DFT results

## GaAlSe₃, sheet
HISS results
ionization potential (IP): 7.08 eV

## trigonal Cs₃ClBr₂ (P3̄m1), (101̄0) surface plane, 8.7 Å slab
HISS results
ionization potential (IP): 6.09 eV

## tetragonal KLiCrO₄ (I4̄), (100) surface plane, 11.0 Å slab
r²SCAN+rVV10 results
ionization potential (IP): 5.76 eV

## monoclinic USeO₅ (P2₁/m), sheet, 2-layer
rVV10 results
ionization potential (IP): 7.20 eV

## KNCO (R3m), (11-20) surface, 10.4 Å film
DFT (r2SCAN) results
ionization potential (IP): 5.73 eV

## orthorhombic AgHgSI (P2₁2₁2₁), (010) surface plane, 3.8 Å slab
TASK results
ionization potential (IP): 5.77 eV

## Hf4ZrSe8Te2, sheet
DFT (PBEsol) results
ionization potential (IP): 5.12 eV

## monoclinic Ca₂Ti₃O₈ (C2/m), (110) surface plane, 10.4 Å slab
r²SCAN+D3(BJ) results
ionization potential (IP): 6.30 eV

## cubic Cs₂KNiF₆ (Fm3̄m), (110) surface plane, 6.3 Å slab
DFT (r2SCAN) results
ionization potential (IP): 5.46 eV

## BiRhBr6 (C2), sheet, 3 layers
DFT-LDA results
ionization potential (IP): 6.34 eV

## ScSe₂, sheet
hybrid DFT (HSE06) results
ionization potential (IP): 6.71 eV

## rock-salt lead polonide, (001) surface plane, 9.9 Å slab
DFT (PBEsol) results
ionization potential (IP): 4.46 eV

## trigonal In₄N₃As (P3m1), (112̄0) surface plane, 7.3 Å slab
N12 results
ionization potential (IP): 4.58 eV

## orthorhombic SrMgSn (Pnma), (100) surface plane, 16.2 Å slab
DFT (r2SCAN) results
ionization potential (IP): 4.20 eV

## tetragonal Cs₂CuAuBr₆ (I4/mmm), (100) surface plane, 3.8 Å slab
DFT (r2SCAN) results
ionization potential (IP): 5.30 eV

## orthorhombic CsRbTlSb (Imm2), (010) surface plane, 6.2 Å slab
TM results
ionization potential (IP): 1.50 eV

## HfZrSSe3 (Cm), sheet, 1 layer
HSE06@PBE results
ionization potential (IP): 6.16 eV

## monoclinic HfSn₂S₄Se₂ (C2/m), sheet, 3-layer
DFT-LDA results
ionization potential (IP): 6.11 eV

## KNaNbOF5 (P4/nmm), (100) surface, 11.9 Å film
hybrid DFT (HSE06) results
ionization potential (IP): 9.31 eV

## monoclinic ZnSb₂ (P2₁/c), (001) surface plane, 8.6 Å slab
HSEsol+SOC results
ionization potential (IP): 4.84 eV

## monoclinic ordered PbS₀.₂₅Se₀.₇₅ (P2₁/m), (001) surface plane, 12.1 Å slab
DFT (r2SCAN) results
ionization potential (IP): 4.59 eV

## cubic CoPTe (P2₁3), (001) surface plane, 8.6 Å slab
mTASK results
ionization potential (IP): 4.64 eV

## trigonal ordered Rb₀.₅K₂.₅P (P3m1), (112̄0) surface plane, 11.3 Å slab
DFT (PBEsol) results
ionization potential (IP): 2.28 eV

## rhombohedral CdHgSeTe (R3m), (112̄0) surface plane, 4.5 Å slab
DFT (r2SCAN) results
ionization potential (IP): 5.58 eV

## Be2ZnTe3 (Cc), (010) surface, 12.2 Å film
HISS+SOC results
ionization potential (IP): 5.74 eV

## orthorhombic Ga₃NP₂ (Imm2), (010) surface plane, 5.5 Å slab
hybrid DFT (HSE06) results
ionization potential (IP): 6.04 eV

## YBiO3 (R-3), (0001) surface, 9.8 Å film
MS1 results
ionization potential (IP): 6.19 eV

## orthorhombic ordered Mg₀.₄Cd₀.₆Te (Imm2), (100) surface plane, 6.9 Å slab
hybrid DFT (HSE06) results
ionization potential (IP): 5.95 eV

## FrZnBi, (11-20) film, roughly 9 Å in thickness, outermost Bi sites occupied by Sb
DFT (PBEsol) results
ionization potential (IP): 3.50 eV

## orthorhombic Fr₂Pd₃Te₄ (Fmmm), (110) surface plane, 11.9 Å slab
MS0 results
ionization potential (IP): 3.29 eV

## cubic Sr₂NF (strontium nitride fluoride) (Fd3̄m), (001) surface plane, 13.2 Å slab
hybrid DFT (HSE06) results
ionization potential (IP): 2.94 eV

## PbFCl-type cerium oxychloride (P4/nmm), (100) surface plane, 4.0 Å slab
PBEsol+U results
ionization potential (IP): 5.42 eV